DFT results

At the r²SCAN level, Co86Zr14 glass (remark: a learned potential made the glass; some cells are partly ordered) shows a density of 8.49 g/cm³.
At the r²SCAN level, amorphous 54.5Al2O3·27.3Ta2O5·18.2SiO2 (remark: a learned potential made the glass) shows a formation energy of -3.044 eV/atom.